DFT results

| crystal | symmetry | system | functional | remark | result |
|---|---|---|---|---|---|
| DyZnAl | No. 189 | - | mBEEF | - | N(E) within ~0.4 eV of E_F 1.185 states/eV per atom; spin polarization P close to the Fermi level -64.29 %; maximum local spin moment 4.437 μB |
| Cs4TlCl5 | I4 | neutral Tl interstitial, 40-atom cell | HSE06 | - | calculated widest gap in the density of states around E_F 2.643 eV; calculated highest occupied to lowest unoccupied eigenvalue gap 1.270 eV; total spin moment m_s of the cell 1 μB; maximum local spin moment 0.190 μB |
| Rh3Ni4 | I4/mmm | - | r2SCAN | - | N(E) within ~0.4 eV of E_F 1.109 states/eV per atom; spin polarization P close to the Fermi level -44.76 %; maximum local spin moment 0.926 μB |
| Cd5ZnS5Se | Cm | - | HSE06 | - | calculated widest gap in the density of states around E_F 2.089 eV; calculated highest occupied to lowest unoccupied eigenvalue gap 2.089 eV |
| (100) Lu2TlF7 surface | No. 65 | 10.3 Å film | r2SCAN | - | specific surface energy 0.49 J/m^2 |
| LiCa2ReO6 | C2/m | neutral O vacancy (2-fold site), 40-atom cell | r2SCAN | - | total spin moment m_s of the cell 2 μB |
| ZnGaAlSe3Te | No. 1 | substitutional As on the Te site, 1 in 5 | r2SCAN | - | total spin moment m_s of the cell 1 μB; maximum local spin moment 0.413 μB |
| LaAuCu4 | No. 216 | neutral La-site vacancy, 24-atom cell, from the pure elements | LDA | doubtful: it includes the strain energy of another functional's geometry | formation energy E_f 4.25 eV |
| PbTi3O7 | P21/m | Ag substituting for Pb, 1 in 4 | r2SCAN | - | total spin moment m_s of the cell 1 μB; maximum local spin moment 0.417 μB |
| Cs2AlH5 | P4/mmm | - | PBEsol | - | formation enthalpy -0.29 eV atom⁻¹ |
| Y2ScRh3 | Cmmm | (100) surface, 9.4 Å film | HISS | - | E_vac − E_F 3.71 eV |
| Rb3NaW2O8 | No. 164 | substitutional Ta on the W site, 1 in 6 | LC-ωPBE | doubtful: the run may have ended in a false, metastable or unconverged electronic or spin state | calculated widest gap in the density of states around E_F 7.636 eV; calculated highest occupied to lowest unoccupied eigenvalue gap 0.000 eV; maximum local spin moment 0.448 μB |
| K2LiRhF6 | No. 225 | - | LDA | - | formation enthalpy -2.62 eV atom⁻¹ |
| Hf2S | P63/mmc | Mg substituting for Hf, 1 in 16 | HSE06 | - | N(E) within ~0.4 eV of E_F 0.220 states/eV per atom |
| In5AlP5Sb | No. 156 | neutral In-on-P antisite defect (site 2 of 5), 48-atom cell | r²SCAN+D3(BJ)-ATM | doubtful | total spin moment m_s of the cell 0.222 μB; maximum local spin moment 0.044 μB |
| SrScHfPt2 | I-4m2 | (100) surface, 9.1 Å film | PBEsol | - | E_vac − E_F 3.48 eV |
| Fe2Co19Pd9 | No. 150 | far pair | BEEF-vdW | doubtful: it includes the strain energy of another functional's geometry | pair binding energy (negative = bound) 0.029 eV |
| (110) half-Heusler ZrPdGe surface | - | 8.6 Å film | PBEsol | - | specific surface energy 2.07 J/m^2 |
| Mg2Pd2Pt4B | No. 139 | - | LAK | doubtful: it includes the strain energy of another functional's geometry | formation enthalpy -0.64 eV atom⁻¹ |
| Y2ScGaN4 | C2/m | neutral Ga-on-Y antisite, 32-atom cell, from the pure elements | MACE-MPA-0+D3(BJ) (machine-learned potential) | - | formation energy E_f 3.31 eV |
| Hf2Ta2AlC3 | No. 194 | - | BEEF-vdW | - | N(E) within ~0.4 eV of E_F 0.259 states/eV per atom |
| (110) MgSc2In surface | No. 47 | 10.3 Å film | vdW-DF-cx | - | E_vac − E_F 3.38 eV |
| MoCr4 | No. 87 | - | PBEsol | - | average volume per atom 12.1 Å³/atom |
| (010) BaSrZnP2 surface | No. 36 | 8.3 Å film | r2SCAN | - | specific surface energy 0.71 J/m^2 |